DFT results

At the r²SCAN level, Fe6NiAs (space group I4/mmm) shows a calculated bandgap of 0.0 eV.

According to HSE06, NaAsTe2 (space group C2/c) has a calculated bandgap of 1.2 eV.

At the r2SCAN+U level, Li4Fe3AlO8 (space group R-3m) shows a calculated bandgap of 1.9 eV.

According to HSE06, B-Ta2O5 has a calculated bandgap of 4.7 eV. Experimentally, Ta2O5 (phase not stated) has a band gap of 4.0 eV (n-type).

At the r2SCAN+rVV10 level, Ni5I2O12 (space group P1) shows a calculated bandgap of 1.0 eV.

At the HSE06 level, VKB2O6 (space group #8) shows a calculated bandgap of 4.0 eV.

At the HSE06 level, Ca3PbHfO6 (space group R-3c) shows a calculated bandgap of 3.6 eV.

At the HSE06 level, AgYSe2 (space group P-3m1) shows a calculated bandgap of 1.9 eV.